Within PBEsol, Hg2PbSnS4 (Cmmm) is found to have a mean distance from Hg to its 6 nearest neighbours of 2.813 Å.